Simulation summary

formula, space group, method, result
La2PdCuSb4, "P-4m2, No. 115", PBEsol, mean atomic volume 24.4 A^3/atom
Y3ScIn4Ga4N12, "P3m1, No. 156", PET-MAD-S 1.6 (machine-learned potential), single-crystal elastic constant C11 287.3 GPa; single-crystal elastic constant C12 189.7 GPa; single-crystal elastic constant C13 95.03 GPa; single-crystal elastic constant C33 375.2 GPa; single-crystal elastic constant C44 76.08 GPa